First-principles data

rhombohedral La4Cd3Ga [R-3m, #166] by r²SCAN+SOC => density of states within about 0.2 eV of the Fermi level 1.228 states/eV per atom
tetragonal LaSi2 [I41/amd, #141], on the lattice of YSi2 by HISS => density of states within about 0.2 eV of the Fermi level 0.267 states/eV per atom
LuZnGa5 [P4/mmm] by r²SCAN+SOC => density of states within about 0.2 eV of the Fermi level 0.287 states/eV per atom
tetragonal AuB [I4/mmm, #139], on the lattice of PtB by LDA (VWN) => density of states within about 0.2 eV of the Fermi level 0.410 states/eV per atom, mean Fermi velocity 7.155 10⁵ m/s
tetragonal Y3ScPt4 [P4/mmm, #123] by DFT (PBEsol) (remark: doubtful) => density of states within about 0.2 eV of the Fermi level 0.508 states/eV per atom
rhombohedral ordered NbAs0.5P0.5 [R3m, #160] by HSE12s => density of states within about 0.2 eV of the Fermi level 0.687 states/eV per atom, mean Fermi velocity 5.228 10⁵ m/s
TiNiCoAl [F-43m] by r2SCAN meta-GGA (remark: doubtful: a missing or small moment may come from starting with too little spin, or none) => density of states within about 0.2 eV of the Fermi level 0.879 states/eV per atom, mean Fermi velocity 2.751 10⁵ m/s
tetragonal BaZnGeSi2 [I-4m2, #119] by DFT-LDA => density of states within about 0.2 eV of the Fermi level 0.363 states/eV per atom
tetragonal ScW2Si2 [P4/mbm, #127] by DFT (PBEsol) => density of states within about 0.2 eV of the Fermi level 0.564 states/eV per atom, shear modulus (Hill average) 96.80 GPa, Young's modulus (Hill average) 248.9 GPa, elastic constant C11 308.4 GPa, elastic constant C12 86.11 GPa, elastic constant C13 163.3 GPa
tetragonal Sn3CGe2 [I-4m2, #119] by DFT-LDA => density of states within about 0.2 eV of the Fermi level 0.086 states/eV per atom, shear modulus (Hill average) 43.19 GPa, Young's modulus (Hill average) 108.3 GPa, elastic constant C11 131.8 GPa, elastic constant C12 38.92 GPa, elastic constant C13 50.01 GPa
Rh2MnAl [P4/mmm] by PBEsol+SOC => density of states within about 0.2 eV of the Fermi level 0.495 states/eV per atom, largest spin moment on one atom 3.402 μB, largest orbital moment on one atom, in size 0.031 μB
WCuAl [Imma] by HISS => density of states within about 0.2 eV of the Fermi level 0.197 states/eV per atom
HfTa2Nb2 [C2/m], on the lattice of TiTa2Nb2 by r2SCAN meta-GGA => density of states within about 0.2 eV of the Fermi level 1.343 states/eV per atom
hexagonal TiNiIn [P63/mmc, #194], on the lattice of TiPtIn by r²SCAN+rVV10 => density of states within about 0.2 eV of the Fermi level 0.732 states/eV per atom, spin polarisation near the Fermi level 27.24 %, largest spin moment on one atom 0.684 μB
Ti4Mo [C2/m] by optB86b-vdW => density of states within about 0.2 eV of the Fermi level 1.408 states/eV per atom
tetragonal Sc2ZrAlC [P4/mmm, #123] by MS1 => density of states within about 0.2 eV of the Fermi level 0.382 states/eV per atom
tetragonal Ta2Co [I4/mcm, #140], -1% biaxial strain in the (110) plane by optB88-vdW (remark: doubtful: the average over energy may be far from the value at the Fermi level itself, and can even change the other way) => density of states within about 0.2 eV of the Fermi level 0.826 states/eV per atom
rhombohedral La2Rh3Ge [R-3m, #166] by vdW-DF2 => density of states within about 0.2 eV of the Fermi level 0.577 states/eV per atom
HfIrCu [Cmcm], -0.8% biaxial strain in the (010) plane by AM05 => density of states within about 0.2 eV of the Fermi level 0.555 states/eV per atom, energy relative to the unstrained cell 2.004 meV/atom, mean in-plane stress, positive in tension -2.437 GPa
rhombohedral In4AlAs3Sb2 [R3m, #160], +1.5% biaxial strain in the (0001) plane by TM => density of states within about 0.2 eV of the Fermi level 0.038 states/eV per atom
LiRh [P-6m2] by HISS => density of states within about 0.2 eV of the Fermi level 0.464 states/eV per atom
hexagonal MgSn2 [P-62m, #189] by HSE06 hybrid DFT (remark: doubtful) => density of states within about 0.2 eV of the Fermi level 0.515 states/eV per atom
Mo2NbRu2Cu [P4mm] by WC => density of states within about 0.2 eV of the Fermi level 1.016 states/eV per atom
Hf3VN4 [Pmmm], on the lattice of Hf3TiN4 by r2SCAN meta-GGA => density of states within about 0.2 eV of the Fermi level 0.234 states/eV per atom, spin polarisation near the Fermi level -14.70 %, largest spin moment on one atom 1.966 μB
hexagonal Al [P6/mmm, #191] by DFT (PBEsol) => density of states within about 0.2 eV of the Fermi level 0.435 states/eV per atom, mean Fermi velocity 13.85 10⁵ m/s
Zr4B2TeSe [P-6m2] by AM05 => density of states within about 0.2 eV of the Fermi level 0.514 states/eV per atom
cubic Sn3TaC [Pm-3m, #221] by r²SCAN+D3(BJ)+SOC => density of states within about 0.2 eV of the Fermi level 0.683 states/eV per atom
tetragonal Nb4Co3Ir [I4/mmm, #139], -1.5% uniaxial strain along [110] by r2SCAN meta-GGA => density of states within about 0.2 eV of the Fermi level 0.939 states/eV per atom, energy relative to the unstrained cell 0.813 meV/atom, uniaxial stress, positive in tension -1.133 GPa
tetragonal IrCu8 [I4/mmm, #139], +0.75% uniaxial strain along [110] by r2SCAN meta-GGA => density of states within about 0.2 eV of the Fermi level 0.434 states/eV per atom, energy relative to the unstrained cell 0.192 meV/atom, uniaxial stress, positive in tension 0.598 GPa
tetragonal AuCu5Al2 [I4/mmm, #139] by WC => density of states within about 0.2 eV of the Fermi level 0.317 states/eV per atom
tetragonal Ir3Li [P4/mmm, #123], on the lattice of Ir3Zn by SCAN (remark: doubtful) => density of states within about 0.2 eV of the Fermi level 0.662 states/eV per atom
cubic HfTiMoPd [F-43m, #216], on the lattice of HfTiMoCu by DFT (PBEsol) => density of states within about 0.2 eV of the Fermi level 0.436 states/eV per atom, mean Fermi velocity 3.971 10⁵ m/s, Drude plasma energy (mean over directions) 3.672 eV, resistivity times mean free path, ρλ (mean over directions) 16.50 10⁻¹⁶ Ω m²